DFT results

With DFT-PBE, we obtain for tetragonal Fe8Co7Pt [P4/mmm, tetragonal] a total magnetic moment per atom of 2.2 μ_B/atom.